Calculated properties

With GFN1-xTB (tight binding), we obtain for rhombohedral ordered InP₀.₆As₀.₄ (R3m) (-1.2% biaxial strain in the (0001) plane) a ΔE vs. the undeformed cell of 2.540 meV atom⁻¹ and an average in-plane stress (σxx + σyy)/2 (tensile > 0) of -1.264 GPa.

Calculations on orthorhombic CsLaAl₂Ge₂ (Pmm2) (+1.2% biaxial strain in the (001) plane) with SevenNet-0 (machine-learned potential) yield a ΔE vs. the undeformed cell of 1.466 meV atom⁻¹ and an average in-plane stress (σxx + σyy)/2 (tensile > 0) of 0.699 GPa.

Calculations on cubic VFe₂Al (Fm3̄m) (-4.5% uniaxial strain along [001], other dimensions held) with DFT (r2SCAN) yield a ΔE vs. the undeformed cell of 36.67 meV atom⁻¹ and a stress along the uniaxial loading direction (positive for tension) of -24.37 GPa.

With DFT (PBEsol), we obtain for beta-silicon nitride (-2.4% biaxial strain in the (10-10) plane, other dimensions held) a ΔE vs. the undeformed cell of 22.92 meV atom⁻¹ and an average in-plane stress (σxx + σyy)/2 (tensile > 0) of -15.31 GPa.

Calculations on orthorhombic Ti₂S₃O (Amm2) (+1.6% uniaxial strain along [010], other dimensions held) with PET-OMat-S (machine-learned potential) yield a ΔE vs. the undeformed cell of 2.764 meV atom⁻¹ and a stress along the uniaxial loading direction (positive for tension) of 3.137 GPa.

Calculations on rhombohedral ordered CoGe₀.₂₅Si₀.₇₅ (R3) (+1% biaxial strain in the (10-10) plane) with GFN1-xTB (tight binding) yield a ΔE vs. the undeformed cell of 1.995 meV atom⁻¹ and an average in-plane stress (σxx + σyy)/2 (tensile > 0) of 2.747 GPa.

With DFT (PBEsol), we obtain for trigonal PbSiC₂ (P3m1) (-3% biaxial strain in the (0001) plane) a ΔE vs. the undeformed cell of 30.04 meV atom⁻¹ and an average in-plane stress (σxx + σyy)/2 (tensile > 0) of -12.04 GPa.

Calculations on tetragonal barium titanate (P4mm) (-2% uniaxial strain along [100]) with DFT (LDA) yield a ΔE vs. the undeformed cell of 4.287 meV atom⁻¹ and a stress along the uniaxial loading direction (positive for tension) of -5.505 GPa.

Calculations on monoclinic K₂Li₃GaO₄ (P2₁/c) (+1.6% biaxial strain in the (001) plane) with DFT (PBE) yield a ΔE vs. the undeformed cell of 1.609 meV atom⁻¹ and an average in-plane stress (σxx + σyy)/2 (tensile > 0) of 1.436 GPa.

Calculations on HfGeSi4N8 (I-4) (+1.5% uniaxial strain along [001]) with GFN1-xTB (tight binding) yield a ΔE vs. the undeformed cell of 0.859 meV atom⁻¹ and a stress along the uniaxial loading direction (positive for tension) of 1.659 GPa.

Calculations on tetragonal BaPbTi₂O₆ (P4/mmm) (+2% biaxial strain in the (110) plane, other dimensions held) with MACE-MPA-0+D3(BJ) (machine-learned potential) yield a ΔE vs. the undeformed cell of 12.94 meV atom⁻¹ and an average in-plane stress (σxx + σyy)/2 (tensile > 0) of 7.837 GPa.

Calculations on ZnCdGeSiO6 (R3) (+2% uniaxial strain along [0001]) with DFT (PBEsol) yield a ΔE vs. the undeformed cell of 1.962 meV atom⁻¹ and a stress along the uniaxial loading direction (positive for tension) of 3.200 GPa.

Calculations on MgZn2S3 (Cc) (+5.4% shear strain between [001] and [010]) with SevenNet-l3i5 (machine-learned potential) yield a ΔE vs. the undeformed cell of 5.594 meV atom⁻¹ and a shear stress of 1.568 GPa.

With DFT (PBE), we obtain for Na2ZnSi2O6 (Fdd2) (+2.25% uniaxial strain along [010]) a ΔE vs. the undeformed cell of 1.524 meV atom⁻¹ and a stress along the uniaxial loading direction (positive for tension) of 1.727 GPa.

With DFT (PBE), we obtain for rhombohedral ordered MgSn₀.₅Si₀.₅O₃ (R3) (+3% biaxial strain in the (0001) plane, other dimensions held) a ΔE vs. the undeformed cell of 24.02 meV atom⁻¹ and an average in-plane stress (σxx + σyy)/2 (tensile > 0) of 12.07 GPa.

Calculations on trigonal ordered AlTe₀.₅Se₀.₂₅S₀.₂₅ (P3m1) (-1.5% biaxial strain in the (0001) plane) with PBE+D3 yield a ΔE vs. the undeformed cell of 3.805 meV atom⁻¹ and an average in-plane stress (σxx + σyy)/2 (tensile > 0) of -1.512 GPa.